DFT results

2H-WSe2:Sb (P63/mmc, [Sb] = 3.2×10²⁰ cm⁻³, 1% of Se sites), layered bulk crystal, periodic neutral dopants, pristine r2SCAN+rVV10 cell, no SOC by LAK on r2SCAN+rVV10 geometries (remark: not checked against measurements) => number of free holes per dopant atom 1
BP (F-43m) with a substitutional beryllium concentration of 2.7×10²¹ cm⁻³ (6.25% of the boron sublattice), without spin-orbit coupling, periodic arrangement of neutral dopant atoms, undoped bulk r2SCAN cell dimensions by LAK on r2SCAN geometries (remark: not checked against measurements) => number of free holes per dopant atom 1
Ge-doped AlSb (F-43m, 5.4×10²⁰ cm⁻³, 3.12% of Sb sites substituted), ordered doping with neutral centers, lattice parameters constrained to undoped r2SCAN+rVV10 values, excluding spin-orbit coupling by TASK on r2SCAN geometries (remark: not checked against measurements) => number of free holes per dopant atom 1
Si3Ge:Be (P-4m2, [Be] = 7.5×10²⁰ cm⁻³, 2.08% of Si sites), ordered (non-random) alloy, ordered array of neutral dopants, site adjacent to 2 Si and 2 Ge atoms, undoped-host r2SCAN cell, site point group C2v, SOC off by HSE06 on r2SCAN geometries (remark: not checked against measurements; another form is close in energy, and other methods may prefer it) => number of free holes per dopant atom 2
C-doped GaP (F-43m, 3.9×10²⁰ cm⁻³, 1.56% of P sites substituted), without spin-orbit coupling, periodic arrangement of neutral dopant atoms, undoped bulk r2SCAN cell dimensions by TASK on r2SCAN geometries (remark: not checked against measurements) => number of free holes per dopant atom 1
2H-MoTe2:V (P63/mmc, [V] = 5.4×10²⁰ cm⁻³, 4.17% of Mo sites), layered bulk crystal, periodic neutral dopants, pristine r2SCAN+rVV10 cell, no SOC by TASK on r2SCAN+rVV10 geometries (remark: not checked against measurements) => number of free holes per dopant atom 1
Na-doped CdTe (F-43m, 4.5×10²⁰ cm⁻³, 3.12% of Cd sites substituted), ordered doping with neutral centers, lattice parameters constrained to undoped r2SCAN+rVV10 values, excluding spin-orbit coupling by LAK on r2SCAN geometries (remark: not checked against measurements) => number of free holes per dopant atom 1
Si3Ge:Ga (P-4m2, [Ga] = 2.5×10²⁰ cm⁻³, 0.694% of Si sites), ordered (non-random) alloy, ordered array of neutral dopants, site adjacent to 2 Si and 2 Ge atoms, undoped-host r2SCAN cell, site point group C2v, SOC off by LAK on r2SCAN geometries (remark: not checked against measurements; another form is close in energy, and other methods may prefer it) => number of free holes per dopant atom 1
Li-doped CdTe (F-43m, 9.0×10²⁰ cm⁻³, 6.25% of Cd sites substituted), ordered doping with neutral centers, lattice parameters constrained to undoped r2SCAN+rVV10 values, excluding spin-orbit coupling by r²SCAN (remark: not checked against measurements) => number of free holes per dopant atom 1
diamond-cubic Ge (Fd-3m) with 3.12% of its atoms replaced by Zn (1.4×10²¹ cm⁻³), periodic charge-neutral doping, pristine r2SCAN lattice constants, SOC not included, using the L-valley conduction band edge by r²SCAN (remark: not checked against measurements) => number of free holes per dopant atom 2
2H-MoS2:Nb (P63/mmc, [Nb] = 5.8×10²⁰ cm⁻³, 3.12% of Mo sites), layered bulk crystal, periodic neutral dopants, pristine r2SCAN+rVV10 cell, no SOC by HSE06 on r2SCAN+rVV10 geometries (remark: not checked against measurements) => number of free holes per dopant atom 1, calculated forbidden energy gap of the dopant-free host 1.489 eV
InP (F-43m) with Mn on 3.12% of the In sites (6.1×10²⁰ cm⁻³), periodic array of neutral dopants, at the undoped r2SCAN+rVV10 lattice, site symmetry -43m, no spin-orbit coupling by r²SCAN (remark: not checked against measurements; one dopant per cell can't show mixed charge states) => number of free holes per dopant atom 1
ZnTe (F-43m) with a substitutional sodium concentration of 1.1×10²¹ cm⁻³ (6.25% of the zinc sublattice), ordered doping with neutral centers, lattice parameters constrained to undoped r2SCAN+rVV10 values, excluding spin-orbit coupling by TASK on r2SCAN geometries (remark: not checked against measurements) => number of free holes per dopant atom 1
SiGe (F-43m) with a substitutional beryllium concentration of 1.5×10²¹ cm⁻³ (6.25% of the silicon sublattice), ordered alloy, periodic dopants in charge state q = 0, undoped lattice parameters from r2SCAN, w/o SOC by TASK on r2SCAN geometries (remark: not checked against measurements) => number of free holes per dopant atom 2
BAs (F-43m) with a substitutional germanium concentration of 2.3×10²¹ cm⁻³ (6.25% of the arsenic sublattice), without spin-orbit coupling, periodic arrangement of neutral dopant atoms, undoped bulk r2SCAN cell dimensions by LAK on r2SCAN geometries (remark: not checked against measurements) => number of free holes per dopant atom 1
ZnSe (F-43m) with Li on 6.25% of the Zn sites (1.4×10²¹ cm⁻³), periodic array of neutral dopants, at the undoped r2SCAN lattice, no spin-orbit coupling by LAK on r2SCAN geometries (remark: not checked against measurements) => number of free holes per dopant atom 1